Computed values

compound & case & theory & remark & result \\
\hline
first transition state in the aqueous oxidation of the Si-H bond of SiHF2-H by H2O2 & 3 further explicit waters, etchant at 1 mol/L, multistep oxidation; at this point: Si-O forms and H transfer & B3LYP-D4/C-PCM & - & Si-H distance (bond to the leaving group) 1.476 Å; magnitude of the imaginary frequency 373 cm-1; Si-O distance (forming bond) 1.980 Å; angle between the forming bond and the bond to the leaving group 87 degrees \\
gaseous SiH2(PMe3)⁺ & doublet, cation of: dihydrido(trimethylphosphine)silicon & ωB97X-D3(BJ) & - & Si-H distance (center to ligand) 1.481 Å; Si-P distance 2.254 Å; H-Si-H angle 115 degrees; H-Si-P angle 107 degrees \\
second transition state in the aqueous cleavage of the Si-H bond of Si(OSiH3)2(SiH3)-H (a cluster model of silicon's native oxide) by HF & 3 further explicit waters, etchant at 1 mol/L, associative path; at this point: Si-H breaks and H transfer & B3LYP-D4/C-PCM & - & Si-H distance (bond to the leaving group) 1.721 Å; magnitude of the imaginary frequency 762 cm-1 \\
second transition state in the aqueous cleavage of the Si-H bond of Si(GeH3)2(SiH3)-H (a cluster model of SiGe) by water & 3 further explicit waters, in pure water, associative path; at this point: Si-H breaks and 2 H transfers & B3LYP-D4/C-PCM & - & Si-H distance (bond to the leaving group) 1.762 Å; magnitude of the imaginary frequency 817 cm-1 \\
gaseous SiH3(CH2tBu) & - & PBE0-D3(BJ) & - & Si-H distance (centre to ligand) 1.488 Å; Si-C distance (centre to ligand) 1.881 Å; intrinsic atomic orbital charge on the central Si 0.62 e; Bader charge on the central Si 2.71 e \\
the first intermediate in the aqueous cleavage of the Si-H bond of SiH(SiH3)2-H (a cluster model of silicon) by OH⁻ & 2 further explicit waters, etchant at 1 mol/L, associative path; at this point: adduct & B3LYP-D4/C-PCM & - & Si-H distance (bond to the leaving group) 1.594 Å; Si-O distance (new bond) 1.901 Å; angle between the new bond and the bond to the leaving group 177 degrees \\
gas-phase oxidative-addition pathway from Ru(C$_{6}$H$_{6}$) + SiH$_{2}$Cl$_{2}$ to RuH(SiHCl$_{2}$)(C$_{6}$H$_{6}$) & - & ωB97X-D3(BJ) & - & Si-H distance (broken bond, in the product) 2.23 Å; Si-H Mayer bond order (broken bond, in the product) 0.17; Ru-Si distance (new bond in the product) 2.22 Å; Ru-Si Mayer bond order (new bond in the product) 0.98; Ru-H distance (new bond in the product) 1.61 Å; Ru-H Mayer bond order (new bond in the product) 0.76 \\
gaseous SiH3(NsBu2)⁺ & doublet, cation of: (di-sec-butylamino)silane (DSBAS) & ωB97X-D3(BJ) & - & Si-H distance (center to ligand) 1.469 Å; Si-N distance 1.829 Å; smallest H-Si-H angle 113 degrees; largest H-Si-H angle 114 degrees; smallest H-Si-N angle 105 degrees; largest H-Si-N angle 107 degrees \\
gaseous SiH(NEt2)2⁻ & singlet, anion of: bis(diethylamido)hydridosilicon & ωB97X-D3(BJ) & - & Si-H distance (center to ligand) 1.548 Å; Si-N distance (center to ligand) 1.818 Å; smallest H-Si-N angle 94 degrees; largest H-Si-N angle 95 degrees; N-Si-N angle 108 degrees \\
the first transition state in the aqueous oxidation of the Si-H bond of Si(NH2)3-H (a cluster model of hydrogen-rich nitride or polysilazane) by H2O2 & 3 further explicit waters, etchant at 1 mol/L, multistep oxidation; at this point: Si-O forms & B3LYP-D4/C-PCM & the vibrations don't confirm a saddle & Si-H distance (bond to the leaving group) 1.471 Å; magnitude of the imaginary frequency 29 cm-1; Si-O distance (forming bond) 2.902 Å; angle between the forming bond and the bond to the leaving group 69 degrees \\
first transition state in the aqueous oxidation of the Si-H bond of SiH-H on an edge of a ten-atom cage cut from silicon and capped with H, as on a (100) face (a cluster model of silicon) by HO2⁻ & 3 further explicit waters, etchant at 1 mol/L, multistep oxidation; at this point: Si-O forms & B3LYP-D4/C-PCM & - & Si-H distance (bond to the leaving group) 1.484 Å; magnitude of the imaginary frequency 64 cm-1; Si-O distance (forming bond) 2.509 Å; angle between the forming bond and the bond to the leaving group 77 degrees \\
transition state for the gas-phase abstraction reaction SiH$_{4}$ + H → SiH$_{3}$ + H$_{2}$ & reaction path with spin multiplicity 2 & ωB97X-D3(BJ) & - & Si-H distance (breaking bond) 1.59 Å; Si-H Mayer bond order (breaking bond) 0.73; H-H distance (forming bond) 1.19 Å; H-H Mayer bond order (forming bond) 0.20 \\
second transition state in the aqueous oxidation of the Si-H bond of Si(SiH3)(OH)2-H (a cluster model of silicon) by peracetic acid & 3 further explicit waters, etchant at 1 mol/L, multistep oxidation; at this point: H transfer & B3LYP-D4/C-PCM & - & Si-H distance (bond to the leaving group) 1.485 Å; magnitude of the imaginary frequency 487 cm-1 \\
the gas-phase ligand exchange SiH3N(CH3)2 + AlCl3 → SiH2ClN(CH3)2 + AlHCl2 & - & ωB97X-D3(BJ) & - & Si-H distance (reacting bond in the first reactant) 1.49 Å; Si-H Mayer bond order (reacting bond in the first reactant) 0.95; Hirshfeld charge on the Si in the first reactant 0.34 e; Al-Cl distance (reacting bond in the second reactant) 2.07 Å; Al-Cl Mayer bond order (reacting bond in the second reactant) 1.27; Hirshfeld charge on the Al in the second reactant 0.54 e \\
intermediate in the aqueous oxidation of the Si-H bond of Si(OSiH3)3-H (a cluster model of silicon's native oxide) by HOCl & 3 further explicit waters, etchant at 1 mol/L, multistep oxidation; at this point: adduct & B3LYP-D4/C-PCM & - & Si-H distance (bond to the leaving group) 1.484 Å \\
the gas-phase abstraction SiH(CH3)3 + O → Si(CH3)3 + OH & - & ωB97X-D3(BJ) & - & Si-H distance (reacting bond in the first reactant) 1.49 Å; Si-H Mayer bond order (reacting bond in the first reactant) 0.94; Hirshfeld charge on the Si in the first reactant 0.36 e \\
first transition state in the aqueous cleavage of the Si-H bond of Si(GeH3)2(SiH3)-H (a cluster model of SiGe) by water & 3 further explicit waters, in pure water, associative path; at this point: Si-O forms and 2 H transfers & B3LYP-D4/C-PCM & - & Si-H distance (bond to the leaving group) 1.491 Å; magnitude of the imaginary frequency 399 cm-1; Si-O distance (forming bond) 1.860 Å; angle between the forming bond and the bond to the leaving group 92 degrees \\
second transition state in the aqueous oxidation of the Si-H bond of Si(OSiH3)3-H (a cluster model of silicon's native oxide) by ClO⁻ & 3 further explicit waters, etchant at 1 mol/L, multistep oxidation; at this point: H-O forms, Si-H breaks and O-Cl breaks & B3LYP-D4/C-PCM & - & Si-H distance (bond to the leaving group) 1.596 Å; magnitude of the imaginary frequency 412 cm-1 \\
the first transition state in the aqueous cleavage of the Si-H bond of Si(SiH3)2F-H (a cluster model of silicon) by OH⁻ & 3 further explicit waters, etchant at 1 mol/L, associative path; at this point: Si-O forms and 2 H transfers & B3LYP-D4/C-PCM & - & Si-H distance (bond to the leaving group) 1.480 Å; magnitude of the imaginary frequency 665 cm-1; Si-O distance (forming bond) 2.507 Å; angle between the forming bond and the bond to the leaving group 75 degrees \\
gaseous SiHCl2Br & name: bromodichlorosilane & ωB97X-D3(BJ) & - & Si-H distance 1.466 Å; Si-Cl distance (center to ligand) 2.028 Å; Si-Br distance 2.187 Å; Br-Si-Cl angle 109 degrees; Br-Si-H angle 110 degrees; Cl-Si-Cl angle 109 degrees \\
intermediate in the aqueous cleavage of the Si-H bond of Si(OSiH3)3-H (a cluster model of silicon's native oxide) by H3PO4 & 3 further explicit waters, etchant at 1 mol/L, associative path; at this point: adduct & B3LYP-D4/C-PCM & - & Si-H distance (bond to the leaving group) 1.475 Å \\
second intermediate in the aqueous cleavage of the Si-H bond of Si(GeH3)2(OH)-H (a cluster model of SiGe) by F⁻ & 3 further explicit waters, etchant at 1 mol/L, associative path; at this point: with the bond broken and a new group on the center & B3LYP-D4/C-PCM & - & Si-H distance (bond to the leaving group) 4.234 Å; Si-F distance (new bond) 1.646 Å; angle between the new bond and the bond to the leaving group 62 degrees \\
the transition state of the gas-phase insertion SiHCl3 + SiF2 → SiHF2SiCl3 & singlet path & ωB97X-D3(BJ) & - & Si-H distance (breaking bond) 1.66 Å; Si-H Mayer bond order (breaking bond) 0.51; Si-Si distance (forming bond) 2.32 Å; Si-Si Mayer bond order (forming bond) 0.90; Si-H distance (forming bond) 1.86 Å; Si-H Mayer bond order (forming bond) 0.42 \\
gaseous SiH4 & name: silane & ωB97X-D3(BJ) & - & Si-H distance (center to ligand) 1.482 Å; H-Si-H angle 109 degrees \\
the first transition state in the aqueous oxidation of the Si-H bond of Si(OSiH3)3-H (a cluster model of silicon's native oxide) by H2O2 with F⁻ & 3 further explicit waters, etchant at 1 mol/L, its parts already together, multistep oxidation; at this point: Si-O forms and H transfer & B3LYP-D4/C-PCM & - & Si-H distance (bond to the leaving group) 1.474 Å; magnitude of the imaginary frequency 77 cm-1; Si-O distance (forming bond) 2.018 Å; angle between the forming bond and the bond to the leaving group 76 degrees \\
transition state for the gas-phase ligand-exchange reaction SiH$_{2}$Cl$_{2}$ + SiH$_{3}$N(CH$_{3}$)$_{2}$ → SiHCl$_{2}$N(CH$_{3}$)$_{2}$ + SiH$_{4}$ & singlet pathway & ωB97X-D3(BJ) & - & Si-H distance (forming bond) 1.65 Å; Si-H Mayer bond order (forming bond) 0.54 \\
the transition state of the gas-phase protolysis SiH3N(CH3)2 + CH3OH → SiH2(N(CH3)2)(OCH3) + H2 & singlet path & ωB97X-D3(BJ) & - & Si-H distance (breaking bond) 1.78 Å; Si-H Mayer bond order (breaking bond) 0.52; H-O distance (breaking bond) 1.12 Å; H-O Mayer bond order (breaking bond) 0.54; Si-O distance (forming bond) 1.86 Å; Si-O Mayer bond order (forming bond) 0.61 \\
the first transition state in the aqueous cleavage of the Si-H bond of Si(OSiH3)2(SiH3)-H (a cluster model of silicon's native oxide) by HF & 3 further explicit waters, etchant at 1 mol/L, associative path; at this point: Si-F forms and 2 H transfers & B3LYP-D4/C-PCM & - & Si-H distance (bond to the leaving group) 1.480 Å; magnitude of the imaginary frequency 494 cm-1; Si-F distance (forming bond) 1.960 Å; angle between the forming bond and the bond to the leaving group 84 degrees \\
second transition state in the aqueous oxidation of the Si-H bond of SiH2(SiH3)-H (a cluster model of silicon) by peracetic acid & 3 further explicit waters, etchant at 1 mol/L, multistep oxidation; at this point: H-O forms, Si-H breaks, O-O breaks and H transfer & B3LYP-D4/C-PCM & - & Si-H distance (bond to the leaving group) 1.559 Å; magnitude of the imaginary frequency 588 cm-1 \\
gas-phase oxidative-addition pathway from IrH(CO)$_{3}$ + SiH$_{2}$Cl$_{2}$ to IrH$_{2}$(SiHCl$_{2}$)(CO)$_{3}$ & - & ωB97X-D3(BJ) & - & Si-H distance (broken bond, in the product) 2.55 Å; Si-H Mayer bond order (broken bond, in the product) 0.12; Ir-Si distance (new bond in the product) 2.37 Å; Ir-Si Mayer bond order (new bond in the product) 0.77; Ir-H distance (new bond in the product) 1.62 Å; Ir-H Mayer bond order (new bond in the product) 0.74 \\
the second transition state in the aqueous oxidation of the Si-H bond of Si(BH3⁻)(SiH3)(OH)-H (a cluster model of silicon with boron) by HO2⁻ & 3 further explicit waters, etchant at 1 mol/L, multistep oxidation; at this point: H-O forms, Si-H breaks, O-O breaks and H transfer & B3LYP-D4/C-PCM & continuum solvation is poor at so high a charge & Si-H distance (bond to the leaving group) 1.627 Å; magnitude of the imaginary frequency 572 cm-1 \\
the transition state of the gas-phase oxidative addition Pt(acac)2 + SiH4 → PtH(SiH3)(acac)2 & singlet path; acac: acetylacetonate & ωB97X-D3(BJ) & - & Si-H distance (breaking bond) 1.55 Å; Si-H Mayer bond order (breaking bond) 0.77; Pt-Si distance (forming bond) 2.63 Å; Pt-Si Mayer bond order (forming bond) 0.37; Pt-H distance (forming bond) 1.90 Å; Pt-H Mayer bond order (forming bond) 0.21 \\